First-principles data

Task: estimate the BEEF-vdW result for tetragonal VFeNi₂ (P4/mmm, tetragonal) (+1% equibiaxial strain in (001)) (remark: doubtful).
Answer: magnetization M 0.21 μB per atom

Task: estimate the HSE06 hybrid DFT result for tetragonal manganese aluminum (P4/mmm, tetragonal) (120° spiral magnetic order).
Answer: magnetization M 0.00 μB per atom

Q: What does HSE06+D3 give for orthorhombic chromium(II) bromide (Cmc2₁, orthorhombic) (remark: not the ground state)?
A: The magnetization M is 1.33 μB per atom.

Q: What does WC give for cubic Y₃TiN (Pm3̄m, cubic)?
A: The magnetization M is 0.50 μB per atom.

Task: estimate the DFT (PBEsol) result for Mo6Co7 (R-3m) (+2.4% uniaxial strain along [0001]).
Answer: magnetization M 0.14 μB per atom

Q: What does M06-SX give for trigonal VPtS₃Se (P3m1, trigonal) (FM)?
A: The magnetization M is 0.17 μB per atom.

Task: estimate the HSE06 hybrid DFT result for cubic IrCo₂ (Fd3̄m, cubic).
Answer: magnetization M 1.64 μB per atom

Q: What does HSE06 hybrid DFT give for tetragonal Fe₄IrCoGe₂ (P4̄m2, tetragonal)?
A: The magnetization M is 1.54 μB per atom.

Q: What does DFT-LDA give for VHf3S4Te4 (P3m1)?
A: The magnetization M is 0.09 μB per atom.

Task: estimate the DFT-LDA result for tetragonal oxygen (P4₁2₁2, tetragonal).
Answer: magnetization M 1.00 μB per atom

Task: estimate the WC result for CoAu2Pd (P4/mmm).
Answer: magnetization M 0.49 μB per atom

Q: What does HSE06 hybrid DFT give for monoclinic Ti₂NbVO₈ (P2/m, monoclinic) (+1% equibiaxial strain in (001))?
A: The magnetization M is 0.17 μB per atom.

Q: What does revTPSS give for LiMnAs (P4/nmm) (on the lattice of CrMnAs)?
A: The magnetization M is 1.28 μB per atom.

Q: What does DFT (PBEsol) give for tetragonal Mn₅Fe₄Ni (P4/mmm, tetragonal)?
A: The magnetization M is 1.64 μB per atom.

Q: What does HSE06 hybrid DFT give for MnCu2Zn (P4/mmm) (-1.5% biaxial strain in the (001) plane)?
A: The magnetization M is 0.00 μB per atom.

Q: What does r²SCAN+SOC give for TiRhCoTl (F-43m)?
A: The magnetization M is 0.28 μB per atom.